We ran r2SCAN meta-GGA on TmAcWO6 (thulium actinium tungsten oxide) (P312) and found that its nearest neighbours (W–O) is 1.93 Å, its nearest neighbours (Tm–O) is 2.19 Å and its nearest neighbours (Ac–O) is 2.54 Å.

When BaV6O11 (barium vanadium oxide) (P63/mmc) is calculated with r2SCAN meta-GGA, the nearest neighbours (V–O) is 1.84 Å and the nearest neighbours (Ba–O) is 2.79 Å.

When MnCoP (Pnma) is calculated with r2SCAN meta-GGA, the nearest neighbours (Co–P) is 2.18 Å and the nearest neighbours (Mn–P) is 2.42 Å.

We ran r2SCAN+rVV10 on LaHIBr (R3m) and found that its nearest neighbours (La–H) is 2.40 Å, its nearest neighbours (La–Br) is 3.07 Å and its nearest neighbours (H–I) is 3.24 Å.

We ran r2SCAN+rVV10 on NbSeS (R3m) and found that its nearest neighbours (Nb–S) is 2.48 Å and its nearest neighbours (Nb–Se) is 2.61 Å.

When PdSiTe4 (C2/m) is calculated with r2SCAN+rVV10, the nearest neighbours (Si–Te) is 2.66 Å and the nearest neighbours (Pd–Te) is 2.69 Å.

We ran r2SCAN meta-GGA on barium metavanadate (C222) and found that its nearest neighbours (V–O) is 1.63 Å and its nearest neighbours (Ba–O) is 2.74 Å.

We ran r2SCAN meta-GGA on open-framework silicon (Si24) (Cmcm) and found that its nearest neighbours (Si–Si) is 2.34 Å.

When platinum tetrafluoride (Fdd2) is calculated with r2SCAN meta-GGA, the nearest neighbours (Pt–F) is 1.88 Å.

We ran r2SCAN+rVV10 on ZnSeO3·H2O (P21/c) and found that its nearest neighbours (H–O) is 0.98 Å, its nearest neighbours (Se–O) is 1.67 Å and its nearest neighbours (Zn–O) is 2.02 Å.

When palladium ditelluride (P-3m1) is calculated with r2SCAN+rVV10, the nearest neighbours (Pd–Te) is 2.71 Å.

We ran r2SCAN+rVV10 on Cd3SnBr8 (cadmium tin bromide) (R-3m) and found that its nearest neighbours (Cd–Br) is 2.79 Å and its nearest neighbours (Sn–Br) is 2.95 Å.

When titanium aluminum carbide 312 MAX phase is calculated with r2SCAN meta-GGA, the nearest neighbours (Ti–C) is 2.07 Å and the nearest neighbours (Ti–Al) is 2.90 Å.

When Rb4Au2BrCl (P2/m) is calculated with r2SCAN+rVV10, the nearest neighbours (Rb–Cl) is 3.32 Å, the nearest neighbours (Rb–Br) is 3.38 Å and the nearest neighbours (Rb–Au) is 3.40 Å.

When beta1-NiZn is calculated with r2SCAN meta-GGA, the nearest neighbours (Ni–Zn) is 2.48 Å.

When Mn2TiV3(PO4)6 (R3) is calculated with r2SCAN meta-GGA, the nearest neighbours (P–O) is 1.51 Å, the nearest neighbours (Ti–O) is 1.87 Å, the nearest neighbours (V–O) is 1.90 Å and the nearest neighbours (Mn–O) is 2.20 Å.